We ran HSEsol on Sc6Sb2P in #189 and found that its density of states N(E) averaged over approximately EF ± 0.4 eV is 0.773 states/eV per atom.

When a N_O center (site 1 of 3) in iron(II) selenate (FeSeO4) in #31 (6.25% N) is calculated with HISS (remark: not the ground state), the theoretical HOMO-LUMO energy gap ΔEHL is 3.336 eV, the M_tot per cell is 17 Bohr magnetons and the maximum local spin moment is 4.000 Bohr magnetons.

We ran r2SCAN on a neutral Pt vacancy (4-fold site) in Sr2Pt3PdAl4 in P-4m2 (30-atom cell) and found that its mean outward NN displacement Δr around the defect is -0.094 Å and its max. displacement of host atoms is 0.124 Å.

We ran EAM (force field) on Pd5Pt7Al4 in #38 (remark: doubtful) and found that its isotropic aggregate VS is 2.041 km s⁻¹ and its Debye temperature ΘD from the average sound velocity is 278.7 K.

When ScAu2Zn2Ga in #164 is calculated with PBEsol, the lowest zone-center optical phonon frequency (negative if imaginary) is 55.58 cm^-1.

When the (001) surface of AgNO3 in P21212 (10.2 Å film) is calculated with HSEsol, the theoretical bandgap is 4.05 eV.

We ran r2SCAN on Sn2BO3Cl in #150 (remark: doubtful) and found that its electron effective mass is 1.13 mₑ.

We ran OFR2 on a Ni_Fe^{×} center (next to 3 Co, 4 Fe and 1 Ni) in Fe6CoNi in #166 (32-atom cell, from the pure elements) (remark: doubtful: it includes the strain energy of another functional's geometry) and found that its formation energy E_f is 0.34 eV.

When the (11-20) surface of hexagonal Gd2O3 in P-3m1 (3.7 Å film) is calculated with HISS, the conduction band minimum below the vacuum level is 1.31 eV. Experimentally, Gd2O3 (Ia-3) has an electron affinity of 2.5 eV.

When a Ga_Au center in Nb3Au2 in #139 (1 in 10) is calculated with HSE06, the density of states N(E) averaged over approximately EF ± 0.4 eV is 0.456 states/eV per atom.

When the BaPt2Ga2 (100) surface in #129 (6.7 Å film) is calculated with PBEsol, the E_surf is 0.86 J m⁻².

When a thin film exposing the (100) face of ScAlGe (about 8 Å thick (on the ordered crystal's own axes), with In for the outermost Al) is calculated with WC, the electron work function is 3.29 eV.